Q: What does DFT (r2SCAN) give for tetragonal Ni2AuAg3 [#123]?
A: The formation energy per atom is 0.21 eV atom⁻¹.

Q: What does r2SCAN+rVV10 give for monoclinic niobium oxide diiodide (NbOI2) [#12] (remark: doubtful: it includes the strain energy of another functional's geometry)?
A: The formation energy per atom is -1.60 eV atom⁻¹.